DFT results

Q: What does HSE06@PBE give for a 2D sheet of tin disulfide (in-plane ε_xx = ε_yy = +2.4%)?
A: The ionization energy is 7.52 eV.

Task: estimate the DFT-LDA result for a sheet of ZrSe3 (+2.4% biaxial strain in its plane).
Answer: ionization energy 5.57 eV

Task: estimate the HISS result for a 2D sheet of ordered W0.5Mo0.5S1.5Se0.5 (-2% in-plane uniaxial strain perpendicular to the shortest lattice vector) (remark: doubtful).
Answer: ionization energy 6.45 eV

Task: estimate the r2SCAN+D3(BJ)+SOC result for a 2D sheet of USbAsO6 (in-plane ε_xx = ε_yy = +2%) (remark: doubtful).
Answer: ionization energy 6.55 eV

Task: estimate the hybrid DFT (HSE06) result for a sheet of GaB3N2P2 (+1% uniaxial strain in its plane, at right angles to a shortest lattice vector) (remark: doubtful).
Answer: ionization energy 5.76 eV

Q: What does DFT-LDA give for a 2D sheet of PbFI (+1% in-plane uniaxial strain perpendicular to the shortest lattice vector)?
A: The ionization energy is 6.69 eV.

Task: estimate the DFT (r2SCAN) result for a 2D sheet of C3NH5I (in the C3NH5Br lattice).
Answer: ionization energy 6.71 eV

Task: estimate the DFT (PBEsol) result for a 2D sheet of Pt3S2Te2Se2 (in-plane ε_xx = ε_yy = +2%).
Answer: ionization energy 5.36 eV

Task: estimate the DFT (r2SCAN) result for a 2D sheet of ZrSnS2Se2 (in-plane ε_xx = ε_yy = -1%) (remark: doubtful).
Answer: ionization energy 6.35 eV

Task: estimate the rMS-RPBEl result for a 2D sheet of ordered GeSe0.5Te0.5.
Answer: ionization energy 4.15 eV

Q: What does HSE12 give for a 2D sheet of NbSe2Cl2 (+2% in-plane uniaxial strain perpendicular to the shortest lattice vector)?
A: The ionization energy is 6.09 eV.

Task: estimate the DFT (r2SCAN) result for a 2D sheet of indium monoselenide (uniaxial ε = +0.8% along the shortest lattice translation).
Answer: ionization energy 6.20 eV